Calculated properties

formula & case & method & remark & shortest Rh–X distance (X = any atom) [Å] \\
\hline
an extra Rh atom in amorphous Ga2O3 & charge +1, mean over cells' lowest sites & DFT (r2SCAN) & this method missed its lab check; a learned potential made the glass & 1.97 \\